formula, case, theory, remark, result
an isolated pair of neutral Ar and Mn atoms, "lowest electronic state found, relative to the separate atoms", scalar-relativistic LDA, not checked against measurements, interaction energy (1.8 Å apart) 2.749 eV; interaction energy (2 Å apart) 1.242 eV; interaction energy (2.2 Å apart) 0.605 eV; interaction energy (2.4 Å apart) 0.314 eV; interaction energy (2.6 Å apart) 0.162 eV; interaction energy (2.8 Å apart) 0.071 eV
an isolated pair of neutral Be and Fe atoms, "lowest electronic state found, relative to the separate atoms", scalar-relativistic CCSD(T), not checked against measurements, interaction energy (0.1 Å apart) 7558.6 eV; interaction energy (0.125 Å apart) 5295.3 eV; interaction energy (0.15 Å apart) 3888.5 eV; interaction energy (0.2 Å apart) 2262.5 eV; interaction energy (0.25 Å apart) 1399.1 eV; interaction energy (0.3 Å apart) 909.0 eV
pair of neutral Mg and Pb atoms in vacuum, "lowest electronic state found, relative to the separate atoms", scalar-relativistic LDA, not checked against measurements, interaction energy (0.6 Å apart) 824.0 eV; interaction energy (0.7 Å apart) 494.2 eV; interaction energy (0.8 Å apart) 311.7 eV; interaction energy (0.9 Å apart) 199.7 eV
pair of neutral Ne and Se atoms in vacuum, "lowest electronic state found, relative to the separate atoms", scalar-relativistic r2SCAN, not checked against measurements, interaction energy (1.6 Å apart) 4.432 eV; interaction energy (1.8 Å apart) 2.660 eV; interaction energy (2 Å apart) 1.542 eV; interaction energy (2.2 Å apart) 0.749 eV; interaction energy (2.4 Å apart) 0.350 eV; interaction energy (2.6 Å apart) 0.154 eV
an isolated pair of neutral W and Au atoms, "lowest electronic state found, relative to the separate atoms", scalar-relativistic PBE0, "not checked against measurements; lacks spin-orbit coupling, which matters here", interaction energy (1.8 Å apart) 6.378 eV; interaction energy (2 Å apart) 0.815 eV; interaction energy (2.2 Å apart) -1.452 eV; interaction energy (2.4 Å apart) -2.205 eV
an isolated pair of neutral Cl and Cu atoms, "lowest electronic state found, relative to the separate atoms", scalar-relativistic Hartree-Fock, not checked against measurements, interaction energy (0.2 Å apart) 9322.4 eV; interaction energy (0.25 Å apart) 5813.4 eV; interaction energy (0.3 Å apart) 3763.2 eV; interaction energy (0.35 Å apart) 2519.1 eV; interaction energy (0.4 Å apart) 1755.7 eV; interaction energy (0.45 Å apart) 1272.3 eV
pair of neutral Pt atoms in vacuum, "lowest electronic state found, relative to the separate atoms", scalar-relativistic MP2, not checked against measurements, interaction energy (0.45 Å apart) 7965.5 eV; interaction energy (1 Å apart) 329.4 eV; interaction energy (1.1 Å apart) 203.3 eV
pair of neutral Br and La atoms in vacuum, "lowest electronic state found, relative to the separate atoms", scalar-relativistic ωB97M-V, not checked against measurements, interaction energy (0.7 Å apart) 946.3 eV; interaction energy (0.8 Å apart) 570.4 eV; interaction energy (0.9 Å apart) 361.4 eV; interaction energy (1 Å apart) 239.8 eV; interaction energy (1.1 Å apart) 163.5 eV; interaction energy (1.2 Å apart) 112.8 eV
an isolated pair of neutral Be and Ar atoms, "lowest electronic state found, relative to the separate atoms", scalar-relativistic LDA, not checked against measurements, interaction energy (1.3 Å apart) 7.845 eV; interaction energy (1.4 Å apart) 5.308 eV; interaction energy (1.5 Å apart) 3.700 eV; interaction energy (1.6 Å apart) 2.665 eV; interaction energy (1.8 Å apart) 1.504 eV; interaction energy (2 Å apart) 0.896 eV
pair of neutral Lu and Ir atoms in vacuum, "lowest electronic state found, relative to the separate atoms", scalar-relativistic r2SCAN, not checked against measurements, interaction energy (1 Å apart) 265.4 eV
pair of neutral Li and Pb atoms in vacuum, "lowest electronic state found, relative to the separate atoms", scalar-relativistic ωB97M-V, not checked against measurements, interaction energy (0.4 Å apart) 796.9 eV; interaction energy (0.45 Å apart) 577.8 eV; interaction energy (0.5 Å apart) 429.6 eV; interaction energy (0.6 Å apart) 253.2 eV
pair of neutral Mg and Nb atoms in vacuum, "lowest electronic state found, relative to the separate atoms", scalar-relativistic CCSD(T), not checked against measurements, interaction energy (0.25 Å apart) 5708.4 eV; interaction energy (0.3 Å apart) 3716.7 eV; interaction energy (0.35 Å apart) 2548.1 eV; interaction energy (0.4 Å apart) 1826.9 eV; interaction energy (0.45 Å apart) 1348.3 eV; interaction energy (0.5 Å apart) 998.0 eV